DFT results

Compound; Symmetry; Theory; Remark; Result
ZrSnMoSe₆; P3̄1c, no. 163; HSE06; doubtful: it includes the strain energy of another functional's geometry; formation energy referenced to the P3̄1c phases of ZrSn₂Se₆ and ZrMo₂Se₆ 47.82 meV/atom
SrAgTeF; P4/nmm, no. 129; HSE06; -; average volume per atom 22.9 Å³/atom